AgAl3Cu3 (No. 1) by DFT (r2SCAN) => mean interatomic distance between copper and its 12 nearest neighbouring atoms 2.684 Å
PtCu5 (C2/m) by DFT (r2SCAN) => mean interatomic distance between copper and its 12 nearest neighbouring atoms 2.585 Å
Ti8Cd3Cu (C2/m) by DFT (r2SCAN) => mean interatomic distance between copper and its 12 nearest neighbouring atoms 2.961 Å, mean interatomic distance between cadmium and its 12 nearest neighbouring atoms 2.973 Å
Co2Ni2CuRu2 (Pm) by DFT (PBEsol) => mean interatomic distance between copper and its 12 nearest neighbouring atoms 2.563 Å, mean interatomic distance between ruthenium and its 12 nearest neighbouring atoms 2.554 Å
Co2Cu3Pt4 (No. 12) by DFT (r2SCAN) => mean interatomic distance between copper and its 12 nearest neighbouring atoms 2.661 Å
AuCu6In2 (No. 12) by DFT (r2SCAN) => mean interatomic distance between copper and its 12 nearest neighbouring atoms 2.709 Å
Ag2Cu2Ir2Ni (No. 8) by DFT (r2SCAN) => mean interatomic distance between copper and its 12 nearest neighbouring atoms 2.692 Å, mean interatomic distance between iridium and its 12 nearest neighbouring atoms 2.694 Å
Co3CuAl (P2/m) by DFT (PBEsol) => mean interatomic distance between copper and its 12 nearest neighbouring atoms 2.518 Å, mean interatomic distance between cobalt and its 12 nearest neighbouring atoms 2.507 Å
Cu5IrNi (No. 8) by DFT (r2SCAN) => mean interatomic distance between copper and its 12 nearest neighbouring atoms 2.556 Å
Co5CuNi5 (No. 8) by DFT (PBEsol) => mean interatomic distance between copper and its 12 nearest neighbouring atoms 2.468 Å, mean interatomic distance between cobalt and its 12 nearest neighbouring atoms 2.453 Å
Cu2Pd8Pt (No. 12) by DFT (r2SCAN) => mean interatomic distance between copper and its 12 nearest neighbouring atoms 2.697 Å
PtCu4Ag (C2/m) by DFT (r2SCAN) => mean interatomic distance between copper and its 12 nearest neighbouring atoms 2.650 Å, mean interatomic distance between silver and its 12 nearest neighbouring atoms 2.680 Å
Al5Co2Cu2Pt (No. 12) by DFT (r2SCAN) => mean interatomic distance between copper and its 12 nearest neighbouring atoms 2.596 Å
CuLi4Ni7 (No. 6) by DFT (r2SCAN) => mean interatomic distance between copper and its 12 nearest neighbouring atoms 2.530 Å, mean interatomic distance between lithium and its 12 nearest neighbouring atoms 2.543 Å
AlCu3Ti2W10 (No. 42) by DFT (r2SCAN) => mean interatomic distance between copper and its 12 nearest neighbouring atoms 2.756 Å
Au3Zn5Cu3 (Cm) by DFT (r2SCAN) => mean interatomic distance between copper and its 12 nearest neighbouring atoms 2.712 Å, mean interatomic distance between zinc and its 12 nearest neighbouring atoms 2.715 Å
AgAlCu2Ni (No. 6) by DFT (r2SCAN) => mean interatomic distance between copper and its 12 nearest neighbouring atoms 2.645 Å, mean interatomic distance between silver and its 12 nearest neighbouring atoms 2.688 Å
Cu2PtRuZn (No. 5) by DFT (r2SCAN) => mean interatomic distance between copper and its 12 nearest neighbouring atoms 2.647 Å, mean interatomic distance between ruthenium and its 12 nearest neighbouring atoms 2.654 Å
CoCu7Pd (No. 44) by DFT (PBEsol) => mean interatomic distance between copper and its 12 nearest neighbouring atoms 2.544 Å
AgCo5Cu2Ni4 (No. 8) by DFT (PBEsol) => mean interatomic distance between copper and its 12 nearest neighbouring atoms 2.496 Å, mean interatomic distance between silver and its 12 nearest neighbouring atoms 2.585 Å
MoCuRu3Ni3 (Pmm2) by DFT (r2SCAN) => mean interatomic distance between copper and its 12 nearest neighbouring atoms 2.601 Å